Computed values

With r²SCAN, we obtain for Ca2ZnAs2 (Ibam) a bulk modulus B_0 of 56 GPa.